DFT results

Compound  System  Theory  Remark  Energy of the transition state relative to the gas-phase reactant [eV]
the reaction Ir(EtCp)(cod)* → Ir(cyclo[CCH2CH2CHCHCH2CH2CH])(EtCp)* + H* on Ir(211) precovered with 5.5 H per nm²  1.82 nm² cell, cod: 1,5-cyclooctadiene  RPBE//rev-vdW-DF2  the barrier may be far too high, as the path may not begin at the reactant's lowest pose; any barrier to entering the layer is left out  1.56
HCHO* dissociation to CH2* and O* on the Mo(110) surface at a Cp precoverage of 2.3 nm⁻²  surface cell area 1.75 nm²  rev-vdW-DF2  this method missed its lab check on clean surfaces' barriers; any barrier to entering the layer is left out  -1.92
the reaction (CH3)3CNH2* → CH3C(CH2)(CH3)NH2* + H* on Rh(111) precovered with 1.9 acac per nm²  1.57 nm² cell, acac: acetylacetonate  RPBE//rev-vdW-DF2  any barrier to entering the layer is left out  1.09
reaction Ru(EtCp)(dmpd)* → Ru(cyclo[C(CH2CH3)CCHCHCH])(dmpd)* + H* on Ru(10-15) precovered with 5.9 NH per nm²  1.69 nm² cell, dmpd: 2,4-dimethylpentadienyl  RPBE//rev-vdW-DF2  the layer rearranges into a higher form than its reference, and a lower one may exist; the search may have missed a lower arrangement of the layer  2.45